Computed values

Calculations on MgPbF$_6$ (Fm$\bar{3}$m) with PBEsol yield a bulk elastic modulus of 69 GPa.

Calculations on MgIrAgAl (F$\bar{4}$3m) with MACE-MPA-0 (machine-learned potential) yield a bulk elastic modulus of 128 GPa.

Calculations on TaRhNi$_2$ (I$\bar{4}$m2) with PBEsol yield a bulk elastic modulus of 257 GPa.

Calculations on Ca$_2$IrAgC (P4/mmm) with HSE06 yield a bulk elastic modulus of 79 GPa.

Calculations on YAlGa (P-6m2) with GAM (remark: doubtful: it relaxed to a cell whose proportions differ from the given one's by over 8%) yield a bulk elastic modulus of 89 GPa.

With r2SCAN, we obtain for Ga5N2PSbAs (Cm) a bulk elastic modulus of 86 GPa.

Calculations on MgZr$_3$Ti$_2$ (P4/mmm) with PBEsol yield a bulk elastic modulus of 83 GPa.

With LDA, we obtain for NiAs2 (C2/c) a bulk elastic modulus of 98 GPa.

With PBEsol, we obtain for WPd$_2$In (P4/mmm) a bulk elastic modulus of 189 GPa.

Calculations on TiNbGaC (P6$_3$mc) with PET-MAD-S 1.6 (machine-learned potential) yield a bulk elastic modulus of 158 GPa.

Calculations on Zr$_8$Se$_3$S (Imm2) with PBEsol yield a bulk elastic modulus of 119 GPa.

Calculations on ZrTaV$_2$Ge$_2$ (P4mm) with HSE06 yield a bulk elastic modulus of 187 GPa.

With PBEsol, we obtain for Ni$_8$N (Fm$\bar{3}$m) a bulk elastic modulus of 230 GPa.

Calculations on ScLa2Zn3 (P4/mmm) with PET-MAD-S 1.6 (machine-learned potential) yield a bulk elastic modulus of 53 GPa.

With HISS, we obtain for LaFe$_2$Si (R$\bar{3}$m) (remark: doubtful) a bulk elastic modulus of 76 GPa.

Calculations on Ag$_7$Pt (Fm$\bar{3}$m) with PBEsol yield a bulk elastic modulus of 138 GPa.

With LDA, we obtain for MgSnN2 (P3m1) a bulk elastic modulus of 131 GPa.

With rVV10, we obtain for BiSb3SeTe5 (Cm) a bulk elastic modulus of 34 GPa.

Calculations on LaScNi$_2$ (Amm2) with PBEsol yield a bulk elastic modulus of 78 GPa.

With MACE-MPA-0 (machine-learned potential), we obtain for Ti3HfC2N2 (Cmmm) a bulk elastic modulus of 282 GPa.

With PBEsol, we obtain for CsLi$_2$SbBr$_6$ (R$\bar{3}$) a bulk elastic modulus of 13 GPa.

With HSE06, we obtain for PtAg4Sn (C2/m) a bulk elastic modulus of 107 GPa.

Calculations on HfTiZnCu (P4mm) with PBEsol yield a bulk elastic modulus of 129 GPa.

Calculations on NbV$_2$Mo$_3$ (C2/m) with PBEsol yield a bulk elastic modulus of 237 GPa.